We ran r²SCAN on the (100) surface of ZrTiPt2Si2 (Pmn21) (3.8 Å film) and found that its ionization potential is 4.37 eV.